Within r²SCAN, Hf on In's site next to Mg on In's site in bixbyite In2O3 (Ia-3) (charge 0, on the In site with 6 O at 2.13 to 2.23 Å and the In site with 6 O at 2.18 Å, atom: Mg with 6 O at 2.11 to 2.25 Å, part of the defect) is found to have a ground-state Bader charge of Mg of 1.70 e. Within r²SCAN, Mg$_{\mathrm{Ti}}$ in Ti$_{2}$CN (I4$_{1}$/amd, No. 141) (ordered alloy) is found to have a q$_{Bader}$(Mg) of 1.70 e, an atomic magnetic moment of magnesium of 0 Bohr magnetons, a defect relaxation volume of 1.2 Å3, a minimum Mg-N distance of 2.16 angstrom and a minimum Mg-C distance of 2.18 angstrom. Mg$_{\mathrm{Rh}}$ in RhSi (Pnma, No. 62) was studied in r²SCAN, where its q$_{Bader}$(Mg) equals 1.62 e, its atomic magnetic moment of magnesium equals 0 Bohr magnetons, its defect relaxation volume equals 5.8 Å3, its minimum Mg-Si distance equals 2.52 angstrom and its minimum Mg-Rh distance equals 2.76 angstrom. Mg$_{\mathrm{Si}}$ in TiSi$_{2}$ (Cmcm, No. 63) (most favorable crystallographically distinct site) was studied in r²SCAN, where its q$_{Bader}$(Mg) equals 1.54 e, its atomic magnetic moment of magnesium equals 0 Bohr magnetons, its defect relaxation volume equals 5.8 Å3, its minimum Mg-Si distance equals 2.57 angstrom and its minimum Mg-Ti distance equals 2.75 angstrom. Pd on Mg's site in MgO (Fm-3m) (charge +2, atom: Mg with 6 O at 2.06 to 2.14 Å, 3.0 Å from the defect) was studied in r²SCAN, where its ground-state Bader charge of Mg equals 1.67 e and its shift in the QTAIM atomic charge of Mg from its value in the defect-free crystal equals 0.00 e. The Sr$_{\mathrm{La}}$-Mg$_{\mathrm{Al}}$ complex in rhombohedral LaAlO$_{3}$ (charge 0, atom: Mg with 6 O at 1.96 to 2.19 Å, part of the defect) was studied in r²SCAN, where its ground-state Bader charge of Mg equals 1.66 e.